Calculated properties

Compound & Case & Functional & Remark & min. d(C–Mo), adsorbate C to surface Mo [Å] \\
\hline
CF$_2$/Mo(110), clean surface & 0.89 intact molecules per nm² & rev-vdW-DF2 & at best metastable, as a reacted form is lower in r2SCAN+rVV10 & 2.07 \\